{"compound": "SiF3 adsorbed on hydroxylated α-cristobalite SiO2(101) with 4.9 single Si–OH groups per nm²", "system": "molecularly adsorbed at 0.61 per nm²", "method": "RPBE-D3//r2SCAN+rVV10", "remark": "the same calculation in r2SCAN+rVV10 missed its lab check; at best metastable, as a reacted form is lower in r2SCAN+rVV10", "E_ads (negative for stable adsorption) [eV]": -0.24}